{"compound": "cubic Mg₄P₆ON₁₂", "space_group": "I4̄3m", "method": "HSE06", "calculated smallest direct gap [eV]": 5.56, "calculated band gap in the presence of spin-orbit coupling [eV]": 5.31}
{"compound": "Eu2B5O9Br", "space_group": "Pnn2", "method": "HSE06", "calculated smallest direct gap [eV]": 3.36}
{"compound": "monoclinic Ba₂PbWO₆", "space_group": "C2/m", "method": "r²SCAN", "calculated smallest direct gap [eV]": 2.29, "calculated band gap in the presence of spin-orbit coupling [eV]": 1.96}
{"compound": "triclinic C₁₄H₁₃BrN₂PdS", "space_group": "P1̄", "method": "HSE06", "calculated smallest direct gap [eV]": 2.30, "calculated band gap in the presence of spin-orbit coupling [eV]": 2.29}
{"compound": "orthorhombic YbCoO₃", "method": "HSE06", "calculated smallest direct gap [eV]": 3.17}
{"compound": "TiS2", "space_group": "I4/m", "method": "HSE06", "calculated smallest direct gap [eV]": 1.10, "calculated band gap in the presence of spin-orbit coupling [eV]": 0.98, "experimental value": "TiS2 (C6 (CdI2 type), P-3m1): optical gap = 0.7 eV (298 K, near-stoichiometric, slightly Ti-rich)"}
{"compound": "monoclinic (NH₄)₂CdNi(SCN)₆", "space_group": "P2₁/c", "method": "HSE06", "calculated smallest direct gap [eV]": 4.39}
{"compound": "triclinic Mn₂FeMoO₆", "space_group": "P1", "method": "HSE06", "calculated smallest direct gap [eV]": 1.29}
{"compound": "Eu(OH)F", "space_group": "C2/m", "method": "HSE06", "calculated smallest direct gap [eV]": 1.92}
{"compound": "tetragonal LiTlMnBr₄", "space_group": "I4̄", "method": "r2SCAN+U+rVV10", "calculated smallest direct gap [eV]": 3.69, "calculated band gap in the presence of spin-orbit coupling [eV]": 3.26}
{"compound": "cubic Cs₄SrNp₃O₁₂", "space_group": "Im3̄m", "method": "r²SCAN", "calculated smallest direct gap [eV]": 1.71, "calculated band gap in the presence of spin-orbit coupling [eV]": 1.16}
{"compound": "monoclinic LaUO₂(CN₂)", "space_group": "Cm", "method": "HSE06", "calculated smallest direct gap [eV]": 1.53}
{"compound": "trigonal CsTlRe₂O₈", "space_group": "P3̄m1", "method": "r2SCAN+rVV10", "calculated smallest direct gap [eV]": 4.12, "calculated band gap in the presence of spin-orbit coupling [eV]": 3.94}
{"compound": "orthorhombic In₃SbO₇", "space_group": "Cmcm", "method": "HSE06", "calculated smallest direct gap [eV]": 2.43, "calculated band gap in the presence of spin-orbit coupling [eV]": 2.27, "calculated lowest direct bandgap including spin-orbit interaction [eV]": 2.43}
{"compound": "orthorhombic K₂UW₂O₁₀", "space_group": "Pnma", "method": "HSE06", "calculated smallest direct gap [eV]": 4.08, "calculated band gap in the presence of spin-orbit coupling [eV]": 3.79, "calculated lowest direct bandgap including spin-orbit interaction [eV]": 3.85}
{"compound": "orthorhombic LiPaVS₄", "space_group": "Imma", "method": "HSE06", "calculated smallest direct gap [eV]": 1.89, "calculated band gap in the presence of spin-orbit coupling [eV]": 1.67}